Simulation summary

DFT (r2SCAN) predicts that trigonal BaFeSbO<sub>6</sub> [P312] (spin-paired calculation) has an a of 5.128 angstrom, a c lattice constant of 5.755 angstrom, a density of 5.207 g/cm3 and a mean nearest-neighbour distance of 1.964 angstrom. DFT (PBEsol) gives antiperovskite Sr<sub>3</sub>GeO [Pnma] (biaxially strained by +1.5% in the (001) plane, cell otherwise fixed) a hole conductivity effective mass (directional harmonic mean) of 0.163 m_e, an energy relative to the unstrained structure of 3.615 meV per atom and an average in-plane normal stress (+ tensile, − compressive) of 1.562 GPa. DFT (PBEsol) predicts that monoclinic Ti<sub>4</sub>B<sub>2</sub>SnPb [P2/m] has a ΔH<sub>f</sub> of -0.47 eV atom⁻¹. MACE-MPA-0 (machine-learned potential) gives orthorhombic Cr<sub>3</sub>Fe<sub>3</sub>Ga<sub>2</sub> [Pmmm] a ΔH<sub>f</sub> of 0.05 eV atom⁻¹.